First-principles data

rev-vdW-DF2 gives AlH(CH3)2F(ads) → AlH(CH3)2(ads) + F(ads) on Al-terminated γ-TiAl(110) an Al-F separation at the saddle point for the dissociating bond of 3.39 Å, a TS imaginary mode frequency with a frozen slab (absolute value) of 83 cm-1, a net atomic Bader charges summed over the adsorbate in the transition state of -1.88 e and a ZPE correction to the forward barrier of -0.02 eV.
rev-vdW-DF2 gives the elementary step Al(CH3CH(CH2)CH3)F2* → F* + Al(CH3CH(CH2)CH3)F* on the Al termination of Al3Ta(110) an Al-F separation at the saddle point for the dissociating bond of 3.00 Å, a TS imaginary mode frequency with a frozen slab (absolute value) of 129 cm-1, a net atomic Bader charges summed over the adsorbate in the transition state of -1.23 e and a ZPE correction to the forward barrier of -0.01 eV.
rev-vdW-DF2 gives the dissociation step Al(N(CH3)2)2F(ad) → Al(N(CH3)2)2(ad) + F(ad) on the Al/Co-terminated CoAl(110) slab an Al-F separation at the saddle point for the dissociating bond of 2.84 Å, a TS imaginary mode frequency with a frozen slab (absolute value) of 15 cm-1, a net atomic Bader charges summed over the adsorbate in the transition state of -0.22 e and a ZPE correction to the forward barrier of -0.05 eV.
rev-vdW-DF2 predicts that the reaction AlH3F* → AlH3* + F* on Al/Rh-terminated RhAl(110) has an Al-F separation at the saddle point for the dissociating bond of 3.12 Å, a TS imaginary mode frequency with a frozen slab (absolute value) of 3 cm-1, a net atomic Bader charges summed over the adsorbate in the transition state of -0.21 e and a ZPE correction to the forward barrier of -0.05 eV.
rev-vdW-DF2 predicts that the reaction AlF3* → AlF2* + F* on Mo(111) has an Al-F separation at the saddle point for the dissociating bond of 3.62 Å, a TS imaginary mode frequency with a frozen slab (absolute value) of 70 cm-1, a net atomic Bader charges summed over the adsorbate in the transition state of -0.83 e and a ZPE correction to the forward barrier of -0.03 eV.